Pb3Sn2Se4Te (Cm, #8), neutral Pb vacancy (VPb) (site 3 of 3), 30-atom cell, μi = μi(pure element)
functional: LAK
remark: doubtful: it includes the strain energy of another functional's geometry
E_f: 1.17 eV